## FeMn4 (No. 87)
DFT-PBEsol results
net spin moment: 0.00 μB/atom

## Ca2AuCuP2 (No. 187)
vdW-DF2 results
DOS within ~0.2 eV of E_F: 0.108 states/eV per atom